| Formula | Symmetry | Functional | Formation energy [eV per atom] |
|---|---|---|---|
| ZrAuCuZn | F4̄3m, No. 216 | r2SCAN+SOC | -0.39 |